Q: What does LDA give for a rock-salt MgO supercell with 4 of its 16 Mg atoms replaced by Be (one quasi-random cell, (111) film at -1% biaxial strain, space group P1, pseudocubic axes a ≤ b ≤ c) (remark: not checked against measurements; for one orientation of the dopants; includes local shifts around the defects)?
A: The mean Mg polar displacement ⟨u_a⟩ is 0.043 angstrom, the average b-axis polar displacement of magnesium atoms is 0.040 angstrom, the c component of the average Mg polar displacement is 0.066 angstrom and the ionic polarisation using formal charges is 47.8 μC cm⁻².

Task: estimate the ωB97M-V//r²SCAN+rVV10 result for the reaction N-H* + AlCl3 → N-AlCl2* + HCl (first ligand exchange) on β-Si3N4(0001) with 6.0 NH2 and 6.0 NH per nm² (1.50 nm² cell) (remark: not checked against measurements).
Answer: E_ads of the unreacted molecule (negative = bound) -2.37 eV, overall reaction energy, from separated reactants to separated products -0.64 eV, overall reaction energy at the best site found, separated reactants to separated products -0.99 eV, energy of the adsorbed products relative to the separated reactants, before desorption -1.03 eV and E_des of the gaseous product 0.40 eV

Q: What does B2GP-PLYP-D3(BJ)//ωB97X-D3(BJ) give for the gas-phase dissociative ionization e⁻ + LaCl2(NMe2) → LaCl2 + NMe2⁺ + 2 e⁻ (remark: not checked against measurements; a ground state's spin is unsure; the ion is taken intact, though it has a lower isomer)?
A: The thermochemical threshold E_th(0 K) is 12.53 eV.

Task: estimate the HSE06 result for Pt on Mo's site in free-standing monolayer 2H-MoTe2 (remark: such sites, shapes and spins missed their lab check).
Answer: nearest-neighbour Pt–Te distance in charge state +2 2.66 angstrom, Bader charge on Pt (q = +2) -0.63 e, nearest-neighbour Pt–Te distance in charge state +1 2.64 angstrom, Bader charge on Pt (q = +1) -0.62 e, nearest-neighbour Pt–Te distance in charge state 0 2.64 angstrom and Bader charge on Pt (q = 0) -0.61 e

Task: estimate the HSE06 on r²SCAN geometries result for a Zn atom (bonded to 4 O at 1.89 to 2.05 Å) in amorphous indium gallium zinc oxide with an atomic ratio of In:Ga:Zn = 2:2:1 (defect-free, quenched sample 2) (remark: such values missed their lab check; a learned potential made the glass).
Answer: ⁶⁷Zn NQCC (C_Q) -18.2 MHz

Task: estimate the r²SCAN-D4/SMD//B3LYP-D4 result for the aqueous cleavage of the B-N bond of B(OH)2-NHB(NH2)2 (a cluster model of boron nitride) by water (helped by H3PO4) (3 further explicit waters, etchant at 1 mol/L, associative path) (remark: this method missed its lab check).
Answer: ΔG‡ at 25 °C (maximum rise in G from the reactants or any prior minimum) 45.8 kJ mol⁻¹ and log10 of the Eyring rate constant per bond (s⁻¹) at 25 °C and 1 M etchant 4.8

Task: estimate the ωB97M-V/C-PCM//B3LYP-D4 result for the aqueous cleavage of the Si-N bond of SiH-NH at a corner of the cage Si4(NH)6, whose other corners bear H (a cluster model of silicon nitride) by HF2⁻ (3 further explicit waters, etchant at 1 mol/L, associative path) (remark: this method missed its lab check).
Answer: Gibbs free energy of the reactant complex relative to the separated reactants at 25 °C 47.0 kJ mol⁻¹, Gibbs free energy of the first transition state (Si-F bond formation) relative to the separated reactants at 25 °C 52.5 kJ mol⁻¹, Gibbs energy of the addition intermediate at 25 °C measured from the isolated reactants -19.3 kJ mol⁻¹ and Gibbs free energy of the product complex relative to the separated reactants at 25 °C -77.6 kJ mol⁻¹

Task: estimate the DD-RSH-CAM result for an Er_Si center in 3C-CSi (remark: this method missed its lab check).
Answer: highest stable charge state 1 e and lowest stable defect charge state -1 e